First-principles data

At the optB88-vdW//r2SCAN+rVV10 level, MoO2Cl2 adsorbed on a full inhibitor layer of butanethiol (bound by BuSH → C4H9S* + ½ H2; 5.7 per nm²) on bare Ru(0001) (1.57 nm² cell) (remark: not checked against measurements; it binds more strongly between the inhibitors) shows an adsorption energy for molecular (undissociated) adsorption, negative if favourable of -0.76 eV.
According to rev-vdW-DF2//r2SCAN+rVV10, trimethylaluminium adsorbed on a full inhibitor layer of (dimethylamino)trimethylsilane (bound by SiMe3(NMe2) → SiC5H14N* + ½ H2; 2.0 per nm²) on clean W(110) surface (1.48 nm² cell) (remark: not checked against measurements) has an adsorption energy for molecular (undissociated) adsorption, negative if favourable of -0.44 eV.
According to ωB97M-V//r2SCAN+rVV10, tricarbonyl(cycloheptatriene)molybdenum adsorbed on a full inhibitor layer of bis(dimethylamino)dimethylsilane (bound by SiMe2(NMe2)2 + H* → SiC4H12N* + C2H7N; 2.1 per nm²) on a-SiO2 with a surface OH coverage of 4.1 per nm² (1.45 nm² cell) (remark: not checked against measurements; one patch of a glass that a learned potential made; the slab has a lower form) has an adsorption energy for molecular (undissociated) adsorption, negative if favourable of -0.92 eV.
According to HSE06-D3(BJ)//r2SCAN+rVV10, tetrakis(dimethylamido)hafnium adsorbed on a full inhibitor layer of acetic acid (bound by AcOH + NH2* → C2H3O2* + NH3; 4.3 per nm²), less one molecule per cell, on amorphous Si3N4 with 4.3 NH2 and 4.3 NH per nm² (1.16 nm² cell) (remark: not checked against measurements; one patch of a glass that a learned potential made; the slab has a lower form) has an adsorption energy for molecular (undissociated) adsorption, negative if favourable of -1.07 eV.
At the r2SCAN+rVV10 level, MoCl5 adsorbed on a full inhibitor layer of p-toluidine (bound by toluidine → C7H8N* + ½ H2; 2.0 per nm²), less one molecule per cell, on clean Mo(110) surface (1.54 nm² cell) (remark: not checked against measurements) shows an adsorption energy for molecular (undissociated) adsorption, negative if favourable of -5.73 eV.
According to HSE06-D3(BJ)//r2SCAN+rVV10, (cyclopentadienyl)tris(dimethylamido)hafnium adsorbed on a full inhibitor layer of isopropanol (bound by iPrOH + OH* → C3H7O* + H2O; 5.0 per nm²) on a-HfO2 with a surface OH coverage of 6.7 per nm² (1.19 nm² cell) (remark: not checked against measurements; one patch of a glass that a learned potential made) has an adsorption energy for molecular (undissociated) adsorption, negative if favourable of -0.81 eV.
At the r2SCAN+rVV10 level, MoO2Cl2 adsorbed on a full inhibitor layer of acetic acid (bound by AcOH → C2H3O2* + ½ H2; 6.7 per nm²) on clean Cu(111) surface (1.48 nm² cell) (remark: not checked against measurements) shows an adsorption energy for molecular (undissociated) adsorption, negative if favourable of -0.54 eV.
According to rev-vdW-DF2//r2SCAN+rVV10, H2O adsorbed on a full inhibitor layer of aniline (bound by aniline + OH* → C6H6N* + H2O; 2.7 per nm²) on amorphous MoO3 with 4.1 OH/nm² (model of the native oxide on Mo) (1.46 nm² cell) (remark: r2SCAN+rVV10 missed its lab check on layers' densities and losses; one patch of a glass that a learned potential made) has an adsorption energy for molecular (undissociated) adsorption, negative if favourable of -0.45 eV.
According to HSE06-D3(BJ)//r2SCAN+rVV10, (cyclopentadienyl)tris(dimethylamido)hafnium adsorbed on hydroxylated m-ZrO2(-111) surface (4.5 bridging OH/nm²) (1.33 nm² cell) (remark: not checked against measurements; a lower, reacted state exists; includes a rearrangement of the surface) has an adsorption energy for molecular (undissociated) adsorption, negative if favourable of -1.61 eV.
At the HSE06-D3(BJ)//r2SCAN+rVV10 level, tetrakis(dimethylamido)hafnium adsorbed on a full inhibitor layer of butanethiol (bound by BuSH + OH* → C4H9S* + H2O; 2.7 per nm²), less one molecule per cell, on amorphous TiO2 with 4.1 OH per nm² (1.46 nm² cell) (remark: not checked against measurements; one patch of a glass that a learned potential made) shows an adsorption energy for molecular (undissociated) adsorption, negative if favourable of -2.00 eV.
At the r2SCAN+rVV10 level, tricarbonyl(trimethylenemethane)ruthenium adsorbed on a full inhibitor layer of 1,2,4-triazole (bound by triazole → C2H2N3* + ½ H2; 5.6 per nm²), less one molecule per cell, on pristine TiN(100) (1.78 nm² cell) (remark: not checked against measurements) shows an adsorption energy for molecular (undissociated) adsorption, negative if favourable of -0.97 eV.
According to r2SCAN+rVV10, MoO2Cl2 adsorbed on OH-passivated 4H-SiC(0001) (one Si–OH bond per topmost Si) (0.98 nm² cell) (remark: not checked against measurements; on the hexagonally stacked one of this polytype's two terraces) has an adsorption energy for molecular (undissociated) adsorption, negative if favourable of -0.45 eV.
According to optB88-vdW//r2SCAN+rVV10, MoCl5 adsorbed on a full inhibitor layer of phenol (bound by phenol + OH* → C6H5O* + H2O; 3.6 per nm²) on a-Al2O3 with a surface OH coverage of 7.2 per nm² (1.11 nm² cell) (remark: not checked against measurements; one patch of a glass that a learned potential made; the slab has a lower form) has an adsorption energy for molecular (undissociated) adsorption, negative if favourable of -0.86 eV.
At the ωB97M-V//r2SCAN+rVV10 level, methylsilane adsorbed on H-terminated Si(110) (one H per top-layer Si atom) (1.25 nm² cell) (remark: not checked against measurements) shows an adsorption energy for molecular (undissociated) adsorption, negative if favourable of -0.25 eV.